{"compound": "non-crystalline In-Zn oxide of metal composition In:Zn = 2:1", "system": "O atom (neighbours In at 2.09 Å (which has 4 O), In at 2.15 Å (5 O), In at 2.20 Å (4 O); 2.6 Å from the defect) at an O vacancy with one H 2.6 Å away (charge 0; as H on metal; the missing O was bonded to 3 In and 1 Zn; the metals nearest to the vacant site are In at 1.8 Å, Zn at 1.9 Å, In at 2.2 Å, In at 2.7 Å and In at 3.4 Å)", "method": "LAK on r²SCAN geometries", "remark": "a learned potential made the glass; the structure isn't a minimum in HSE06; it may ionize in a larger cell; this form is never the stable one in HSE06", "local s spin magnetization inside the PAW sphere [electrons]": 0.004, "n_p↑ − n_p↓ within the atomic PAW sphere [electrons]": 0.051}
{"compound": "CHCCHCHO* dissociation to CHCHCCH* + O* at the (111) surface of platinum", "method": "r²SCAN+rVV10//rev-vdW-DF2", "remark": "the same calculation in rev-vdW-DF2 missed its lab check", "activation energy from the adsorbed reactant [eV]": 1.75}
{"compound": "amorphous HfO2 surface at a coverage of 6.7 F atoms per nm²", "system": "Cl atom (in Cl5Si2; bonded to Si, and to Hf of the surface) of reacted Si2Cl6 (split into Cl5FSi2 (with F from the slab, on Hf) and Cl (on Hf)), adsorbate coverage of 0.84 per nm²", "method": "r²SCAN ΔSCF on r²SCAN+rVV10 geometries", "remark": "its lab check passed, but had no case like this; one small patch, and a learned potential made the glass; the surface is metastable, as it has a lower form; other products may be lower", "Cl 2p3/2 core ionization energy (relative to the vacuum level of the surface with no adsorbate, calibrated using one experimental peak) [eV]": 206.51}
{"compound": "rhombohedral YOF", "system": "Sc-on-Y substitution", "method": "r²SCAN with HSE06 band edges", "remark": "a further charge may be stable", "q_max (stable charge states) [e]": 0.00}
{"compound": "V2N", "space_group": "P-31m", "system": "Na migration by the vacancy mechanism, on V's site, paired with a vacancy of V", "method": "RPBE on r²SCAN geometries", "remark": "not checked against measurements", "solute–vacancy binding energy (positive = attractive) [eV]": 0.86}
{"compound": "the reaction IrCl(CO)3* → Ir(CO)3* + Cl* on Si-terminated IrSi(011) (axes b < a < c) precovered with 19.1 Ir per nm²", "system": "1.57 nm² cell", "method": "optB88-vdW//rev-vdW-DF2", "remark": "the same calculation in rev-vdW-DF2 missed its lab check on clean surfaces' barriers; an adsorbed state may be short-lived; it may split as it lands", "activation energy from the adsorbed reactant [eV]": 0.19}
{"compound": "(101) surface of α-cristobalite SiO2 with 4.9 Q³ silanols/nm²", "system": "those unreacted O-H bonds that were held in place (3 per cell) around the step O-H* + MoCl5 → O-MoCl4* + HCl, A_cell = 1.6 nm²", "method": "finite-field PBEsol", "remark": "not checked against measurements; the product may have lower forms; each bond is taken as a local mode", "combined infrared band strength of their stretches following the step, for polarisation normal to the surface [km/mol]": 30}
{"compound": "non-crystalline In-Ga oxide of metal composition In:Ga = 1:2", "system": "In atom (with a share of the trapped electrons; neighbours O at 2.14, 2.18, 2.25 and 2.31 Å; nearest metal Ga at 2.71 Å; 1.82 Å from the defect) at an O vacancy (charge 0; the missing O was bonded to 1 In and 2 Ga; nearest metals Ga at 1.7 Å, In at 1.8 Å, Ga at 2.4 Å, Ga at 3.4 Å and Ga at 3.4 Å)", "method": "r2SCAN meta-GGA", "remark": "not checked against measurements; a learned potential made the glass; it may ionize in a larger cell; with the core hole its sign may differ", "initial-state In 1s core-level binding energy shift relative to the In average in the defect-free film [eV]": -0.35, "In 1s BE shift (initial state only, same atom, defective minus pristine) [eV]": -0.04}
{"compound": "bare α-Al2O3(0001) slab", "system": "band of the symmetric Mo-F stretch of F bonded to Mo (mixed with the Al-O stretch of O bonded to three Al and Mo; one mode per cell) at the reacting site after the step MoF6 → MoF5* + F*, A_cell = 1.4 nm²", "method": "r²SCAN+rVV10", "remark": "such values missed their lab check in r2SCAN+rVV10; the product may have lower forms; less sure, as it couples to atoms that were held", "harmonic wavenumber [cm-1]": 709}
{"compound": "gaseous SiCl2(NH2)2", "system": "name: diaminodichlorosilane", "method": "binary-encounter-Bethe (BEB) theory on G0W0 levels//ωB97X-D3(BJ)", "remark": "not checked against measurements", "total ionization cross section at an incident electron energy of 100 eV [Å²]": 14.5, "total ionization cross section at an incident electron energy of 200 eV [Å²]": 11.4, "total ionization cross section at an incident electron energy of 500 eV [Å²]": 6.57, "total ionization cross section at an incident electron energy of 1000 eV [Å²]": 3.95}
{"compound": "rutile TiO2", "system": "Re-on-Ti substitution, total magnetic moment 3 μB for q = 0 and 4 μB for q = -1", "method": "HSE06 hybrid DFT", "remark": "the spin is unsure; depends on the cell's size; the host also self-traps holes; from an extrapolated curve; such barriers missed their lab check, and real ones can be far lower", "classical h⁺ capture barrier (CCD curve crossing, q_initial = -1) [eV]": 1.52, "hole capture barrier from Marcus theory (initial charge state -1) [eV]": 1.58}
{"compound": "clean TiN(100) slab", "system": "surface Ti atom (bonded to 5 N, and to Cl and Ti of the adsorbate; level with the adsorbate-free surface's top heavy atom) beside the adsorbed product of the step TiCl4 → TiCl3* + Cl*, adsorbate coverage of 0.86 per nm²", "method": "RPBE ΔSCF on r²SCAN+rVV10 geometries", "remark": "its lab check passed, but had no case like this; not fully relaxed in its magnetic state; the product may have lower forms", "E_B(Ti 2p3/2) − E_B(substrate Ti 2p3/2) [eV]": -0.08}
{"compound": "InAl3P4", "space_group": "P-43m", "system": "Nb on Al's site, an ordered alloy", "method": "DD-RSH-CAM", "no-phonon line energy for electron trapping by the defect in charge state +1 [eV]": 1.48, "lattice relaxation energy for electron capture by the +1 charge state [eV]": 0.18, "average phonon energy for electron capture in charge state +1 [meV]": 41, "lower bound to the Huang-Rhys S factor for electron capture at a centre in charge state +1": 4.5, "classical ΔE_b for nonradiative electron capture at charge +1 [eV]": 2.32, "luminescence band maximum for radiative capture of an electron by the defect with charge +1 [eV]": 1.30}
{"compound": "H-terminated Si(100)-(2×1) with one H per dimer atom", "system": "reaction Si-H* + SiH2Me2 → Si-SiHMe2* + H2 (ligand exchange on a hydrogen-ended surface), lateral cell size 1.18 nm²", "method": "r²SCAN+rVV10", "H–H separation in the transition state (bond formed in the reaction) [angstrom]": 0.80, "Si–Si separation in the transition state (bond formed in the reaction) [angstrom]": 3.77, "transition-state Si-H bond length, shorter of the two bonds broken [angstrom]": 2.10, "transition-state Si-H bond length, longer of the two bonds broken [angstrom]": 2.36, "lower bound on the imaginary frequency of the transition state [cm-1]": 343}
{"compound": "face-centred cubic Cu(111) / B / face-centred cubic Cu(111) stack with B at 12 × 10¹⁴ cm⁻²", "system": "stacking from bottom to top, close-packed rows parallel, leads aligned", "method": "r2SCAN meta-GGA", "remark": "this method missed its lab check; an idealized interface; a lower structure may exist", "W_sep (weakest cleavage plane) [J/m2]": 2.40}
{"compound": "Ta", "space_group": "Im-3m", "system": "Cu randomly substituted for Ta, defect-to-lattice-site ratio 3.0:100", "method": "r²SCAN on PBEsol geometries", "N(E_F) [states/(eV atom)]": 1.1}
{"compound": "rocksalt-structured AlN with 16.7% of its cation sites taken by Zn and 16.7% by Ge", "system": "zero stress, one Al32Zn8Ge8N48 special quasirandom structure (SQS)", "method": "r2SCAN meta-GGA", "remark": "the same calculation in r2SCAN+rVV10 missed its lab check", "relative energy with respect to the wurtzite phase [meV per formula unit]": 535.9}
{"compound": "the reaction AlHI2* → AlI2* + H* on Al-terminated D023-ZrAl3(110)", "method": "harmonic transition-state theory on optB88-vdW//rev-vdW-DF2", "remark": "the same calculation in rev-vdW-DF2 missed its lab check on barriers", "log10 of the forward rate constant in s⁻¹ at 200 °C": 10.3, "log10 of the forward rate constant in s⁻¹ at 300 °C": 10.9, "log10 of the forward rate constant in s⁻¹ at 400 °C": 11.3, "base-10 logarithm of the per-site reverse rate constant in s⁻¹ at 300 °C and unit coverages": 11.9, "log10 of the reaction probability per gas-surface collision at 300 °C": 0.0}
{"compound": "unmodified NiAl (110) surface", "system": "ordered monolayer of the alcohol C12H26O (R-OH → RO* + ½ H2, R = dodecyl)", "method": "r²SCAN+rVV10 on rev-vdW-DF2 geometries", "remark": "this kind of calculation missed its lab check", "grafting density σ with the lower energy per molecule (tested at 3.46 and 4.33) [molecules/nm²]": 4.33}
{"compound": "Pca2_1 ZrO2 (100) slab in vacuum (6 cation layers)", "system": "clean 1×2 slab, polar direction c, 1 V_O and 2 substitutional Sm on Zr sites per 51 Å² cell, dopants in cation layer 2 (surface = 1)", "method": "PBEsol on r²SCAN+rVV10 geometries", "remark": "not checked against measurements", "ΔE_sol for host + bixbyite Sm2O3 → Sm-doped host + monoclinic ZrO2 [eV per Sm]": 0.465, "change in vacuum-level offset upon doping (face nearer the dopants minus far face) [eV]": -0.40}
{"compound": "Sb monomer on Pd(100)", "method": "transition-state theory on PBEsol", "remark": "the same calculation in r2SCAN+rVV10 missed its lab check on barriers", "per-path rate constant for hopping in the lowest-barrier direction at 25 °C [s⁻¹]": 3.8e-09, "per-path rate constant for hopping in the lowest-barrier direction at 100 °C [s⁻¹]": 6.1e-05, "per-path rate constant for hopping in the lowest-barrier direction at 250 °C [s⁻¹]": 3.8, "per-path rate constant for hopping in the lowest-barrier direction at 400 °C [s⁻¹]": 1700}
{"compound": "Ru(0001), with a full layer of H in fcc hollows", "system": "C atom (in a molecule with no bond to the surface; bonded to H and 2 C; one of 5 alike) of intact adsorbed PhSH, coverage 0.99 per nm²", "method": "RPBE ΔSCF on r²SCAN+rVV10 geometries", "remark": "its lab check passed, but had no case like this; a charge-transfer final state, so the main line may lie higher", "binding energy of the C 1s photoemission line (zero at the Fermi level, calibrated using one measured line) [eV]": 284.23}
{"compound": "transition state for the gas-phase silylation reaction RhCl(PF3)2 + SiHCl3 → Rh(SiCl3)(PF3)2 + HCl", "system": "spin multiplicity 1, reaction step 2/2", "method": "ωB97X-D3(BJ)", "absolute value of the imaginary frequency [cm-1]": 629, "d(Rh–H) of the additional bond between the reactants [angstrom]": 1.61, "Rh-H MBO (additional reactant–reactant bond)": 0.57, "sum of Hirshfeld atomic charges Σq over the fragment from reactant 1 [e]": 0.15}
{"compound": "activated complex through which HfI4 and In(CH3)3 exchange ligands in the gas phase to form Hf(CH3)I3 and In(CH3)2I", "system": "spin multiplicity 1, reaction step 1/2", "method": "ωB97X-D3(BJ)", "d(Hf–I) for the bond broken by the reaction [angstrom]": 2.68, "Hf–I Mayer BO (bond cleaved in the reaction)": 1.08, "d(In–C) for the bond broken by the reaction [angstrom]": 2.17, "In–C Mayer BO (bond cleaved in the reaction)": 0.99, "r_Hf–C (bond formed during the reaction) [angstrom]": 3.66, "MBO of the Hf–C bond that forms in the reaction": 0.07}